DFT results

With HSE06 hybrid DFT, we obtain for a missing Zn atom complexed with a F dopant on an O site (VZn–FO) in wurtzite ZnO (charge 0, spin 1/2, about C1 symmetry, nucleus: Zn with 4 O at 1.94 to 2.00 Å, 2.0 Å from the atom with the most spin, the higher in isotropic coupling's size of 2 such) a quadrupole coupling eQVzz/h of ⁶⁷Zn of 16.4 MHz, a field-gradient asymmetry η of 0.34, a net spin on the atom (in its Voronoi cell) of 0.006 electrons, a net s spin on the atom (in its PAW sphere) of -0.005 electrons, a net p spin on the atom (in its PAW sphere) of -0.006 electrons and a net d spin on the atom (in its PAW sphere) of 0.017 electrons.

With r2SCAN on HSE06 geometries, we obtain for a Co dopant on a Ga site (CoGa) in InGaZnO4 (space group P2/m, monoclinic) (Ga and Zn ordered in rows, charge +1, spin 3/2, about Cs symmetry, nucleus: Zn with 4 O at 1.97 to 2.01 Å, 3.36 Å from the atom with the most spin, mean of 2 alike) (remark: the ground state is unsure; the sign means little, as η is near 1) a quadrupole coupling eQVzz/h of ⁶⁷Zn of 9.47 MHz.

Calculations on Zn on Si's site next to a vacancy of Si in diamond cubic Si (space group Fd-3m) (charge -2, spin 1, about C3v symmetry, nucleus: Zn with 3 Si at 2.38 Å, part of the defect, 3.58 Å from the atom with the most spin) with DD-PBE0 on HSE06 geometries yield a quadrupole coupling eQVzz/h of ⁶⁷Zn of 51.8 MHz and a net spin on the atom (in its Voronoi cell) of 0.018 electrons.

Calculations on a Zn dopant on a Si site (ZnSi) in sinoite (Si2N2O) (charge +1, spin 3/2, about C1 symmetry, nucleus: Zn with 1 O at 1.81 Å and 3 N at 1.92 to 1.97 Å, part of the defect, 1.97 Å from the atom with the most spin) with PBEsol on HSE06 geometries (remark: not fully relaxed) yield a quadrupole coupling eQVzz/h of ⁶⁷Zn of -16.4 MHz and a net spin on the atom (in its Voronoi cell) of 0.103 electrons.